orthorhombic Ge2Te2S (150) surface in No. 36, Ge2TeS termination above 2 Te by r2SCAN+rVV10 → mean in-plane tensile surface stress 0.1 N/m